Computed values

Q: What does r2SCANh give for ScGaN2 (Pmc21)?
A: The calculated E$_g$ is 3.6 eV.

Q: What does GGA-PBEsol give for Co4ZrTiSi4 (Pmmn) (2 + 2 superlattice)?
A: The calculated E$_g$ is 0.0 eV.

Q: What does BLYP give for MnCo3 (P4/mmm) (remark: doubtful: it includes the strain energy of another functional's geometry)?
A: The formation energy per atom is 0.1 eV/atom.

Q: What does GGA-PBEsol give for orthorhombic ordered Li$_{0.5}$Na$_{0.5}$NbSe$_3$ (Amm2)?
A: The formation energy per atom is -0.6 eV/atom.

Q: What does rSCAN give for CrFePt6 (P4/mmm) (1 + 1 superlattice)?
A: The net spin moment is 1.1 Bohr magnetons per atom.

Q: What does GGA-PBEsol give for monoclinic LaAlTeSe (Pm) (1 + 1 superlattice)?
A: The calculated E$_g$ is 0.3 eV.

Q: What does r2SCAN+rVV10 give for tetragonal ordered PbSe$_{0.5}$S$_{0.5}$ (P4/mmm) (1 + 1 superlattice)?
A: The bulk modulus is 57 GPa.

Task: estimate the r2SCAN meta-GGA result for ScIr2Ge (I4/mmm).
Answer: theoretical density 13.75 g/cm3, average nearest-neighbor distance ⟨d$_{NN}$⟩ 2.722 Å, cell parameter a 4.143 Å, c 7.064 Å and average distance d$_{avg}$ from Ge to the 12 nearest atoms 2.791 Å

Task: estimate the PBEsol+DMFT result for orthorhombic Co$_4$Ni (Immm).
Answer: calculated E$_g$ 0.0 eV

Q: What does PET-OMat-S (machine-learned potential) give for monoclinic Mg$_2$TiNb$_2$In (Cm) (2 + 2 superlattice)?
A: The formation energy per atom is 0.1 eV/atom.

Task: estimate the r2SCAN meta-GGA result for HfZrCu2SnSiP2 (Pmm2) (1 + 1 superlattice).
Answer: N(E) within ~0.4 eV of E$_F$ 0.167 states/eV per atom

Q: What does MS2 give for Ir2Co2SiGe (P4mm) (1 + 1 superlattice) (remark: doubtful: the cells may be in different spin or electronic states, so their differences needn't come from the stated change)?
A: The N(E) within ~0.4 eV of E$_F$ is 0.721 states/eV per atom.

Task: estimate the DFT-LDA result for trigonal ZrScAl (P3m1) (4 + 4 superlattice).
Answer: N(E) within ~0.4 eV of E$_F$ 1.060 states/eV per atom

Q: What does SevenNet-l3i5 (machine-learned potential) give for monoclinic BaLiAgGa (P2$_1$/m) (2 + 2 superlattice)?
A: The atomic volume is 27 Å³ per atom.

Q: What does WC give for tetragonal IrCo$_2$Ni$_2$ (P4/m) (1 + 1 superlattice)?
A: The N(E) within ~0.4 eV of E$_F$ is 1.461 states/eV per atom, the spin polarization near E$_F$ is -19.83 % and the largest atomic spin magnetic moment is 1.486 μ_B.

Task: estimate the RPA@r2SCAN result for rhombohedral Hf$_2$ZnN (R$\bar{3}$m).
Answer: formation energy per atom -0.9 eV/atom